First-principles data

Q: What does LDA give for the Ti contact on GaP(110) with 3 monolayers of Si in between?
A: The ΦBn is 1.60 eV, the log₁₀(midgap DOS) is 13.34 per eV and cm² and the work of separation per unit area is 3.32 J/m2.